Simulation summary

Calculations on ε-TaN-structured TaN(10−11) covered by Re(0001) with r2SCAN+rVV10 yield an ideal work of separation (W_sep) of 3.79 J m-2, an adhesion work (no more than twice the surface energy of the metal) of 3.79 J m-2, a Young's contact angle of 79.5 deg and a separation between the metal and substrate slabs of 1.53 Å.

Calculations on the trigonal CaMg2Bi2(0001)/cubic ZnTe(111)A interface, fit 3 with r2SCAN+rVV10 yield a separation work of 0.655 J m-2, a smallest cross-interface atomic separation of 2.70 Å and an interface dipole Δ of -0.697 eV.

Calculations on Cmcm BaZnOS(110) on I4/mmm Ba4As2O(110) with r2SCAN+rVV10 yield a separation work of 1.35 J m-2, a smallest cross-interface atomic separation of 1.95 Å and an interface dipole Δ of 1.69 eV.

With r2SCAN+rVV10, we obtain for the rhombohedral NaHoS2(0001)/B1 NaH(100) interface a separation work of 0.390 J m-2, a smallest cross-interface atomic separation of 2.15 Å and an interface dipole Δ of -1.72 eV.

Calculations on I4/mmm Pt2Si(101) on Fm-3m Au(111), fit 3 with r2SCAN+rVV10 yield a separation work of 2.23 J m-2, a smallest cross-interface atomic separation of 2.64 Å and a contact potential difference Φ(Pt2Si) − Φ(Au) of -0.349 eV.

With r2SCAN+rVV10, we obtain for the cubic SnTe(100)/6H SiC(10-10) interface a separation work of 2.53 J m-2, a smallest cross-interface atomic separation of 2.18 Å and an interface dipole Δ of -0.219 eV.

Calculations on the hexagonal Mg(0001)/cubic LaRu2(110) interface, fit 3 with r2SCAN+rVV10 yield a separation work of 2.44 J m-2, a smallest cross-interface atomic separation of 2.59 Å and a contact potential difference Φ(Mg) − Φ(LaRu2) of 0.161 eV.

With r2SCAN+rVV10, we obtain for the hexagonal LaCu2(0001)/γ-Sr2GeSe4(100) interface (remark: this method failed a lab check: work of separation) a separation work of 1.81 J m-2.